DFT results

compound & space group & method & remark & result \\
\hline
AlHf & Cmcm & RPBE + defect scattering theory & not checked against measurements & dilute-limit residual resistivity increase per at.% of excess Hf, off-stoichiometry accommodated by Hf antisites on the Al sublattice 32.9 μΩ-cm; dilute-limit residual resistivity increase per at.% of excess Al, off-stoichiometry accommodated by Al antisites on the Hf sublattice 30.7 μΩ-cm \\
HfSi2 & Cmcm & r2SCAN + defect scattering theory & not checked against measurements; may not be converged with the cell's size & vacancy resistivity per at.% of Hf in excess of stoichiometry, dilute limit, for vacant 4c Si Wyckoff sites with closest neighbor Si at 2.39 Å 92.7 μΩ-cm \\